Within SevenNet-0 (machine-learned potential), Fe3Ta2V (R-3m, rhombohedral) (remark: without LO-TO splitting) is found to have a highest zone-center phonon of 222 cm-1.